Formula; Case; Method; Remark; ¹⁷O C_Q [MHz]
amorphous In-Ga oxide (In:Ga = 2:1); "O atom (bonded to 3 In and 1 Ga; 2.56 Å from the defect) at an O vacancy holding two H (charge +2; as one H on metal and a hydroxyl; the missing O was bonded to 4 In; nearest metals In at 2.1 Å, In at 2.2 Å, In at 2.5 Å, In at 2.6 Å and Ga at 3.6 Å)"; HSE06 on r2SCAN geometries; "such values missed their lab check; a learned potential made the glass; the sign means little, as η is near 1"; 2.10